Simulation summary

Formula & Space group & Theory & Result \\
\hline
trigonal Tm$_2$O$_2$Te & P$\bar{3}$m1, #164 & r2SCAN & cell volume per atom 18 A^3/atom \\
KLi4Br5 & Cc & r2SCAN+rVV10 & heat of formation -1.7 eV per atom \\
trigonal Lu$_2$AsH$_3$ & P$\bar{3}$m1, #164 & r2SCAN & theoretical density 9.36 g cm⁻³; energy above the convex hull of competing phases 55 meV/atom; cohesive energy 4.06 eV per atom \\
tetragonal W$_2$Mn$_4$BeB$_2$ & I4/mcm, #140 & r2SCAN & computed energy gap 0.0 eV \\
triclinic Li$_4$Ag$_2$F$_{11}$ & P$\bar{1}$, #2 & r2SCAN & heat of formation -2.0 eV per atom \\
rhombohedral Li$_2$ClF & R$\bar{3}$m, #166 & HSE06 & computed E$_g$^dir 6.31 eV \\
trigonal MnTcBr$_6$ & P$\bar{3}$1m, #162 & r2SCANh & computed energy gap 2.1 eV \\
triclinic FeOCl·H$_2$O & P$\bar{1}$, #2 & r2SCAN+rVV10 & cell volume per atom 11 A^3/atom \\